Computed values

r2SCAN run on NiPd4 [R-3m] finished: enthalpy of formation = -0.01 eV per atom
r2SCAN run on berlinite (aluminum orthophosphate) finished: calculated E_g = 6.52 eV [observed: AlPO4 (phase not stated): optical gap = 8.1 eV]
r2SCAN run on Zr2N (zirconium nitride) [C2/c, monoclinic], without spin polarization finished: density = 6.73 g/cc, crystal binding energy relative to isolated atoms = 6.73 eV per atom, density of states at the Fermi level = 0.646 per eV per atom
HSE06 run on LiSnBr3 [R3c] finished: calculated E_g^dir = 3.93 eV
r2SCAN run on RuNb2O5 (ruthenium niobium oxide) [P2_1/m, monoclinic] finished: volume per atom = 14.0 Å³/atom
r2SCAN+rVV10 run on MoAgAsS [Pmn21] finished: G = 35 GPa, Young's modulus = 95 GPa
r2SCAN run on Sr3YCu8O16 (strontium yttrium copper oxide) [P-4, tetragonal], (110) facet finished: surface energy = 1.25 J/m2
r2SCAN+U run on Fe2VO5 (iron vanadium oxide) [C2/c, monoclinic] finished: maximum altermagnetic spin splitting = 0.45 eV, average AM spin splitting = 0.163 eV, E(lowest non-altermagnetic order) − E(lowest altermagnetic order) = 19.5 meV per magnetic atom